{"compound": "(110) silicon with a SiO₂ overlayer", "system": "Si dangling bond (backed by three Si, a centre of the Pb family) near the interface, 0.9 Å into the Si from interface 1, total charge 0, reaction: Si• + H2 → Si-H + H", "method": "LC-ωPBE + transition-state theory with a kT/h prefactor", "remark": "one path at one site in one model; the released atom ends up bonded, not free; the same calculation in HSE06 missed its lab check", "log₁₀ of the forward reaction rate (s⁻¹) including zero-point energy at 125 °C": 3.4, "log₁₀ of the forward reaction rate (s⁻¹) including zero-point energy at 400 °C": 7.5, "log10 kr (s⁻¹, ZPE-corrected, T = 125 °C)": 4.5, "log10 kr (s⁻¹, ZPE-corrected, T = 400 °C)": 8.1}